hybrid DFT (HSE06) predicts that LiPdF3 (R3c, rhombohedral) has a calculated bandgap of 3.96 eV.
r2SCAN+rVV10 predicts that LaBiOSe2 (P-3m1, trigonal) has a calculated bandgap of 1.54 eV.